When Pd3Pt2Bi2 [C2/m] is calculated with r2SCAN, the D(E<sub>F</sub>) with spin-orbit interaction is 0.63 per eV per atom.
When Fe<sub>2</sub>Ni<sub>9</sub>Sn [P4/mmm, no. 123] is calculated with r2SCAN, the D(E<sub>F</sub>) with spin-orbit interaction is 0.56 per eV per atom.
We ran r2SCAN+rVV10 on SrZrSb2 [R3m] and found that its D(E<sub>F</sub>) with spin-orbit interaction is 0.24 per eV per atom.
We ran r2SCAN on CaRh<sub>4</sub>Th [F-43m, no. 216] and found that its D(E<sub>F</sub>) with spin-orbit interaction is 0.53 per eV per atom.
We ran r2SCAN+rVV10 on Bi<sub>2</sub>SbSeY<sub>4</sub> [P2/m, no. 10] and found that its D(E<sub>F</sub>) with spin-orbit interaction is 0.27 per eV per atom.
We ran r2SCAN on Ba<sub>2</sub>In<sub>3</sub>Sn<sub>4</sub> [Cmce, no. 64] and found that its D(E<sub>F</sub>) with spin-orbit interaction is 0.41 per eV per atom.
We ran r2SCAN on Ga<sub>2</sub>Ir<sub>3</sub>Ta [P4/mmm, no. 123] and found that its D(E<sub>F</sub>) with spin-orbit interaction is 0.28 per eV per atom.
We ran r2SCAN on Pd<sub>2</sub>Pt<sub>3</sub>Rh<sub>2</sub> [C2/m, no. 12] and found that its D(E<sub>F</sub>) with spin-orbit interaction is 1.33 per eV per atom.
When NbMoRhIr [Pmmm] is calculated with r2SCAN, the D(E<sub>F</sub>) with spin-orbit interaction is 0.74 per eV per atom.
We ran r2SCAN on Al<sub>2</sub>CaCu<sub>4</sub>Hf [P-6m2, no. 187] and found that its D(E<sub>F</sub>) with spin-orbit interaction is 0.43 per eV per atom and its cohesive energy E<sub>c</sub> including the spin-orbit interaction is 4.14 eV per atom.
We ran r2SCAN on HfCo4Zn8 [I4/mmm] and found that its D(E<sub>F</sub>) with spin-orbit interaction is 0.45 per eV per atom and its cohesive energy E<sub>c</sub> including the spin-orbit interaction is 2.89 eV per atom.
We ran r2SCAN on AuCeGeH [P4/nmm, no. 129] and found that its D(E<sub>F</sub>) with spin-orbit interaction is 0.64 per eV per atom.
We ran r2SCAN on AuAs4 [P21/c] and found that its D(E<sub>F</sub>) with spin-orbit interaction is 0.28 per eV per atom.
When AlHf<sub>2</sub>Zr [P4/mmm, no. 123] is calculated with r2SCAN, the D(E<sub>F</sub>) with spin-orbit interaction is 0.83 per eV per atom and the cohesive energy E<sub>c</sub> including the spin-orbit interaction is 5.57 eV per atom.
We ran r2SCAN on Ge<sub>4</sub>Ir<sub>3</sub>NiY<sub>2</sub> [P-4m2, no. 115] and found that its D(E<sub>F</sub>) with spin-orbit interaction is 0.47 per eV per atom.
We ran r2SCAN on Li3HoSb2 [P-3m1] and found that its D(E<sub>F</sub>) with spin-orbit interaction is 0.02 per eV per atom.
We ran r2SCAN+rVV10 on Y5HgSe4 [I4/m] and found that its D(E<sub>F</sub>) with spin-orbit interaction is 0.30 per eV per atom.
We ran r2SCAN on Al<sub>5</sub>AuLaNi [Imm2, no. 44] and found that its D(E<sub>F</sub>) with spin-orbit interaction is 0.29 per eV per atom.
When Ag<sub>6</sub>SbZn [P-1, no. 2] is calculated with r2SCAN, the D(E<sub>F</sub>) with spin-orbit interaction is 0.25 per eV per atom.
When Al<sub>4</sub>TaTi<sub>5</sub> [P4/mmm, no. 123] is calculated with r2SCAN, the D(E<sub>F</sub>) with spin-orbit interaction is 0.61 per eV per atom and the cohesive energy E<sub>c</sub> including the spin-orbit interaction is 4.81 eV per atom.
When MnPt<sub>5</sub> [C2/m, no. 12] is calculated with r2SCAN, the D(E<sub>F</sub>) with spin-orbit interaction is 1.03 per eV per atom and the cohesive energy E<sub>c</sub> including the spin-orbit interaction is 5.13 eV per atom.
When Ta4W3Mo [Pmmm] is calculated with r2SCAN, the D(E<sub>F</sub>) with spin-orbit interaction is 0.78 per eV per atom.
We ran r2SCAN on MgAu2Zn [P63/mmc] and found that its D(E<sub>F</sub>) with spin-orbit interaction is 0.34 per eV per atom.
When Au<sub>3</sub>In<sub>3</sub>Sb [R-3, no. 148] is calculated with r2SCAN, the D(E<sub>F</sub>) with spin-orbit interaction is 0.36 per eV per atom.